First-principles data

When Zr on Si's site next to interstitial O in alpha-quartz SiO2 (P3221) (net spin 0 μB at charge 0 and 1 μB at charge -1) is calculated with r²SCAN + one-dimensional multiphonon theory with HSE06 coupling (remark: a lower electronic state was found; other routes probably dominate; such values missed their lab check badly, and real capture can be far faster), the hole capture cross-section σp at 300 K via direct multiphonon emission, defect charge q = -1 before capture is 7e-15 cm².
When beryllium replacing zirconium (Be_Zr) in monoclinic ZrO₂ (spin-polarized, total moment 1 μB at charge state -1 and 0 μB at charge state -2) is calculated with r²SCAN + one-dimensional multiphonon theory with HSE06 coupling (remark: it has rearranged away from the named sites; one charge is never the lowest (negative U); the host also self-traps holes; from an extrapolated curve; near or past the s-wave limit, so it only shows fast capture; such values missed their lab check badly, and real capture can be far faster), the hole capture cross-section σp at 300 K via direct multiphonon emission, defect charge q = -2 before capture is 6.3e-14 cm².